Simulation summary

## tetragonal NbPd5Zn (P4/mmm)
r²SCAN results
EFG V_zz (Nb): -2.57 ×10²¹ V/m²
EFG asymmetry (Nb): 0.00
magnitude of the Nb quadrupole coupling constant: 19.9 MHz
highest ν_NQR(Nb): 3.32 MHz
EFG V_zz (Zn): -1.42 ×10²¹ V/m²
EFG asymmetry (Zn): 0.00

## monoclinic La2FeInO6 (P21/c)
r2SCAN+U results
EFG V_zz (La): -12.5 ×10²¹ V/m²
EFG asymmetry (La): 0.07
magnitude of the La quadrupole coupling constant: 62.2 MHz
highest ν_NQR(La): 13.3 MHz
EFG V_zz (Fe): -0.92 ×10²¹ V/m²
EFG asymmetry (Fe): 0.68

## monoclinic Sr3CaNi (P21/m)
r²SCAN results
EFG V_zz (Ca): 0.19 ×10²¹ V/m²
EFG asymmetry (Ca): 0.28
magnitude of the Ca quadrupole coupling constant: 0.189 MHz
highest ν_NQR(Ca): 0.040 MHz
EFG V_zz (Ni): -2.79 ×10²¹ V/m²
EFG asymmetry (Ni): 0.05

## Y5Pd4Al (P4/mmm)
r²SCAN results
EFG V_zz (Al): -1.32 ×10²¹ V/m²
EFG asymmetry (Al): 0.00
magnitude of the Al quadrupole coupling constant: 4.66 MHz
highest ν_NQR(Al): 1.40 MHz

## tetragonal Zr12Zn3Al (P4/mmm)
r²SCAN results
EFG V_zz (Al): -0.12 ×10²¹ V/m²
EFG asymmetry (Al): 0.00
magnitude of the Al quadrupole coupling constant: 0.426 MHz
highest ν_NQR(Al): 0.128 MHz

## TlSrMnBr5 (C2/c)
r2SCAN+U+rVV10 results
EFG V_zz (Mn): -1.45 ×10²¹ V/m²
EFG asymmetry (Mn): 0.84
magnitude of the Mn quadrupole coupling constant: 11.5 MHz
highest ν_NQR(Mn): 3.13 MHz

## tetragonal Rh2HfIn (P4/mmm)
r²SCAN results
EFG V_zz (Rh): -2.72 ×10²¹ V/m²
EFG asymmetry (Rh): 0.00
EFG V_zz (Hf): 6.15 ×10²¹ V/m²
EFG asymmetry (Hf): 0.00
magnitude of the Hf quadrupole coupling constant: 501 MHz
highest ν_NQR(Hf): 107 MHz

## tetragonal BaCu6Ge2 (P4/mmm)
r²SCAN results
EFG V_zz (Ba): -5.01 ×10²¹ V/m²
EFG asymmetry (Ba): 0.00
magnitude of the Ba quadrupole coupling constant: 28.6 MHz
highest ν_NQR(Ba): 14.3 MHz
EFG V_zz (Ge): 2.42 ×10²¹ V/m²
EFG asymmetry (Ge): 0.00

## trigonal YScCu2Sn2 (P3m1)
r²SCAN results
EFG V_zz (Y): -1.69 ×10²¹ V/m²
EFG asymmetry (Y): 0.00
EFG V_zz (Sc): -0.86 ×10²¹ V/m²
EFG asymmetry (Sc): 0.00
magnitude of the Sc quadrupole coupling constant: 4.58 MHz
highest ν_NQR(Sc): 0.982 MHz

## tetragonal Sc2Pd9Au (P4/mmm)
r²SCAN results
EFG V_zz (Sc): -0.28 ×10²¹ V/m²
EFG asymmetry (Sc): 0.00
magnitude of the Sc quadrupole coupling constant: 1.50 MHz
highest ν_NQR(Sc): 0.320 MHz

## tetragonal PtBi4 (I41/a)
r2SCAN+rVV10 results
EFG V_zz (Bi): -9.59 ×10²¹ V/m²
EFG asymmetry (Bi): 0.85
magnitude of the Bi quadrupole coupling constant: 97.8 MHz
highest ν_NQR(Bi): 15.3 MHz

## Ta2VSi6 (C222)
r²SCAN results
EFG V_zz (Ta): -7.17 ×10²¹ V/m²
EFG asymmetry (Ta): 0.54
magnitude of the Ta quadrupole coupling constant: 550 MHz
highest ν_NQR(Ta): 114 MHz
EFG V_zz (V): 2.33 ×10²¹ V/m²
EFG asymmetry (V): 0.71